DFT results

According to HSE06, TlKI<sub>2</sub> (I4<sub>1</sub>/amd, #141) has a calculated minimum direct energy gap of 3.57 eV. According to r2SCAN+rVV10, Gd<sub>2</sub>NBr<sub>2</sub> (R-3m, #166) has a net magnetic moment μ of 2.97 Bohr magnetons per atom.